Computed values

DFT-LDA gives In substituting for Sn in SnSiGe2 [Pmn21] (1 in 8) a DOS near EF (about ±0.4 eV) of 0.098 states/eV per atom.

DFT (PBE) gives carbon-site phosphorus in Nb3CN2 [No. 187] (1 of 4 replaced) (remark: doubtful: the average over energy may be far from the value at the Fermi level itself, and can even change the other way) a DOS near EF (about ±0.4 eV) of 0.367 states/eV per atom.

PBE+D3(BJ) gives Pt2VSe6 [No. 12] a cell volume per atom of 20 Å3/atom.

r2SCAN meta-GGA predicts that diyttrium carbide electride(11-20) [No. 166] (thickness t = 3.6 Å) (remark: doubtful: it includes the strain energy of another functional's geometry) has a surface energy σ of 1.2 J/m^2.

DFT (PBE) gives rutile tungsten dioxide an a-axis length of 4.994 Å, a lattice parameter c of 2.703 Å, a mass per unit volume of 10.63 g/cm3, a mean NN distance of 1.982 Å and a minimum distance between any two atoms of 1.982 Å. As measured, WO2 (P21/c) has a density of 10.8 g/cm³.

DFT (PBE) gives gallium phosphide [No. 119] (biaxially strained by +2.4% in the (001) plane) an a-axis length of 3.985 Å and a lattice parameter c of 5.395 Å.

DFT (PBE) predicts that ZnNiNb3 [No. 107] has an a-axis length of 3.292 Å, a lattice parameter c of 14.74 Å, a mass per unit volume of 8.373 g/cm3, a mean NN distance of 2.720 Å and a minimum distance between any two atoms of 2.657 Å.

PBE0@PBE gives beta-gallium oxide(1 1 0) [No. 12] (thickness t = 9.0 Å) (remark: doubtful: the cells may differ in a second way, such as a distortion that only some of them made, so their differences needn't come from the stated change) a conduction band minimum below the vacuum level of 4.4 eV. When Ga2O3 (C2/m) is measured, the electron affinity is 4 eV (approximate).

HSE06 hybrid DFT predicts that a sheet of SbNbS4 has a work function of 5.7 eV.

LAK predicts that SrCaPbSnO6 [Cm] (remark: doubtful: it includes the strain energy of another functional's geometry) has a mixing enthalpy with respect to C2/m Sr2PbSnO6 and C2/m Ca2PbSnO6 of 4.797 meV/atom.

DFT (PBEsol) gives InAlGa2O6 [No. 8] (remark: doubtful) a harmonic average of the effective mass of holes over crystal directions of 3.760 m_0.

r2SCAN meta-GGA gives a neutral oxygen interstitial defect in copper thiochromite [No. 141] (28-atom host supercell, chemical potentials taken from the elemental phases) (remark: doubtful: it includes the strain energy of another functional's geometry) a formation energy E_f of 0.5 eV.